DFT results

Within r2SCAN, MgNa2SnS4 (I-4) is found to have a lowest zone-center optical phonon frequency (negative if imaginary) of 94.56 cm-1, a direction-averaged optical dielectric constant of 3.853, a n∞ (orientational average) of 1.963 and a double refraction (ne − no) of 0.014.
Within HSE06+D3, bromoform (CHBr3) (P6_3) (at 3 gigapascals) is found to have a lowest zone-center optical phonon frequency (negative if imaginary) of 46.21 cm-1.
Within PBEsol, SrCa2Te3 (P-3m1) is found to have a lowest zone-center optical phonon frequency (negative if imaginary) of 68.85 cm-1, an energy at which optical absorption first reaches 10 per micrometre of 2.513 eV, a power reflection coefficient at 589 nm of 27.02 %, an index of refraction n for 589 nm light of 3.165, an absorption index k at 589 nm of 0.000 and an index of refraction n for 193 nm light of 1.731.
AuSn2Sb3 (Cc) was studied in PET-OMat-S (machine-learned potential), where its lowest zone-center optical phonon frequency (negative if imaginary) equals 23.57 cm-1.
Re3Si2Te6 (P-31c) was studied in PET-OMat-S (machine-learned potential), where its lowest zone-center optical phonon frequency (negative if imaginary) equals 46.05 cm-1.
Hf5Co4Ge (P4/mmm) was studied in PBEsol, where its lowest zone-center optical phonon frequency (negative if imaginary) equals 19.68 cm-1.
PdNi3S4 (P-43m) was studied in PET-OMat-S (machine-learned potential), where its lowest zone-center optical phonon frequency (negative if imaginary) equals 103.8 cm-1.
ordered Ga0.75Al0.25Sb0.25As0.75 (P3m1) was studied in BEEF-vdW, where its lowest zone-center optical phonon frequency (negative if imaginary) equals 45.63 cm-1.
HfMoFe (Imma) was studied in SevenNet-0 (machine-learned potential), where its lowest zone-center optical phonon frequency (negative if imaginary) equals 79.15 cm-1.
Na2AgP (Cmcm) was studied in PET-OMAD-S (machine-learned potential), where its lowest zone-center optical phonon frequency (negative if imaginary) equals 68.62 cm-1.
Within PBEsol, ordered PbMg0.5Zn0.5S2 (Pm) is found to have a lowest zone-center optical phonon frequency (negative if imaginary) of 22.59 cm-1, a direction-averaged optical dielectric constant of 6.561 and a n∞ (orientational average) of 2.561.
Within PET-OMAD-S (machine-learned potential), half-Heusler ZrPtPb is found to have a lowest zone-center optical phonon frequency (negative if imaginary) of 142.8 cm-1.